Computed values

C13H10N4O5 in C2, monoclinic (at 2 GPa) was studied in r2SCAN+D3(BJ)-ATM, where its computed E_gap equals 1.90 eV.
Within HSE06+D3(BJ), Ti2HfS4Se2 in Cm, monoclinic is found to have a computed E_gap of 0.69 eV.
Within r2SCAN, Ga3Al3N5P in Pmm2, orthorhombic (-1.5% uniaxial strain along [010], other dimensions held) is found to have a computed E_gap of 0.00 eV.
Within evGW@r2SCAN, trirutile-type Li2TiF6 (at 9 GPa) (remark: doubtful: differences from other cells or methods may come from unequal k-meshes, smearings or other settings) is found to have a computed E_gap of 11.13 eV.
Within HSE06, UWN4 in P4/mmm, tetragonal (+1% biaxial strain in the (001) plane) is found to have a computed E_gap of 0.00 eV.
Within HSEsol, Mn9Cd3CN2 in P-3m1, trigonal is found to have a computed E_gap of 0.00 eV.
Within SCAN0, ordered Cs0.25Rb0.25K0.5CaSb in I4mm, tetragonal is found to have a computed E_gap of 2.93 eV.
Within r2SCAN, Rb2CuAgHfTe4 in C222, orthorhombic is found to have a computed E_gap of 1.69 eV.